Calculations on ZnPt2Te2 (space group R-3m) with r²SCAN+D4 yield a density of 11.21 g/cm^3 and a DOS at EF of 0.564 per eV per atom.